DFT results

- cubic diamond (C), Al–vacancy pair (Al_{C}–V_{C}), charge -2, spin 1/2, about C2h symmetry, nucleus: Al with 6 C at 2.00 to 2.02 Å, part of the defect, 2.02 Å from the atom with the most spin: r2SCAN on HSE06 geometries (remark: the isotropic part lacks core polarization) ²⁷Al isotropic hyperfine coupling constant -56.4 MHz, ²⁷Al dipolar hyperfine coupling b (A_∥ = a_iso + 2b) 1.19 MHz
- AlN, Sc-N pair (Sc_{Al}–N_{i}), charge +2, spin 1/2, about Cs symmetry, nucleus: Al with 4 N at 1.85 to 1.95 Å, 4.49 Å from the atom with the most spin, mean of 2 alike: DD-PBE0 on HSE06 geometries (remark: the isotropic part lacks core polarization) ²⁷Al isotropic hyperfine coupling constant 2.51 MHz, ²⁷Al dipolar hyperfine coupling b (A_∥ = a_iso + 2b) 0.52 MHz
- alpha-Al2O3 in R-3c, Au on Al's site, charge 0, spin 1, about C3 symmetry, nucleus: Al with 6 O at 1.86 to 2.00 Å, 2.74 Å from the atom with the most spin: r2SCAN on HSE06 geometries (remark: the isotropic part lacks core polarization) ²⁷Al isotropic hyperfine coupling constant -4.56 MHz, ²⁷Al dipolar hyperfine coupling b (A_∥ = a_iso + 2b) 0.49 MHz
- ordered Hf0.5Zr0.5O2 in Pc, No. 7, Al-N pair (Al_{Zr}–N_{O}), polar orthorhombic phase, Hf and Zr in alternate (001) planes, charge -1, spin 1/2, on the O site with 1 Hf and 2 Zr at a mean 2.11 Å, about C1 symmetry, nucleus: Al with 5 O at 1.92 to 2.06 Å and 1 N at 1.97 Å, part of the defect, 1.97 Å from the atom with the most spin: DD-PBE0 on HSE06 geometries (remark: the isotropic part lacks core polarization) ²⁷Al isotropic hyperfine coupling constant -35.9 MHz, ²⁷Al dipolar hyperfine coupling b (A_∥ = a_iso + 2b) 0.88 MHz
- cubic Y2O3 in Ia-3, No. 206, Al-H pair (Al_{Y}–H_{i}), charge +2, spin 1/2, on the Y site with 6 O at a mean 2.28 Å, about C1 symmetry, nucleus: Al with 4 O at 1.80 to 1.82 Å, part of the defect, 3.09 Å from the atom with the most spin: r2SCAN on HSE06 geometries (remark: the isotropic part lacks core polarization) ²⁷Al isotropic hyperfine coupling constant -4.18 MHz, ²⁷Al dipolar hyperfine coupling b (A_∥ = a_iso + 2b) 0.39 MHz
- hexagonal La2O3 in P-3m1, Al on La's site next to Y on La's site, charge +1, spin 1/2, about C1 symmetry, nucleus: Al with 4 O at 1.80 to 1.81 Å, part of the defect, 3.58 Å from the atom with the most spin: HSE06 (remark: a lower, rearranged state exists; the isotropic part lacks core polarization) ²⁷Al isotropic hyperfine coupling constant -0.51 MHz, ²⁷Al dipolar hyperfine coupling b (A_∥ = a_iso + 2b) 0.38 MHz